optB88-vdW//rev-vdW-DF2 gives the reaction Rh(CH2CHCHCH2)(Cp)* + O* → Rh(Cp)* + CH2CHCHCH2O* on Rh(211) (remark: the same calculation in rev-vdW-DF2 missed its lab check; the path may rise further; a much lower path may exist; only an estimate, as no saddle converged) a ΔE‡ from the separately adsorbed reactants of 1.64 eV. optB88-vdW//rev-vdW-DF2 gives the surface step H₂O* + Cl* → HCl* + OH* on the (321) face of molybdenum (remark: the same calculation in rev-vdW-DF2 missed its lab check) a ΔE‡ from the separately adsorbed reactants of 1.05 eV. rev-vdW-DF2 predicts that the reaction Ru(cymene)(chd)* + O* → Ru(cyclo[C(C(CH3)2)CHCHC(CH3)CHCH])(chd)* + OH* on Ru(0001) (chd: 1,3-cyclohexadiene, cymene: p-cymene) (remark: this method missed its lab check) has a ΔE‡ from the separately adsorbed reactants of 1.41 eV. optB88-vdW//rev-vdW-DF2 predicts that the reaction (EtCp)* + O* → cyclo[C(CHCH3)CHCHCHCH]* + OH* on Ir(211) (remark: the same calculation in rev-vdW-DF2 missed its lab check) has a ΔE‡ from the separately adsorbed reactants of 1.64 eV.